DFT results

We ran HSEsol on orthorhombic Ti3Sn (110) (5.0 Å thick film) and found that its workfunction is 4.43 eV.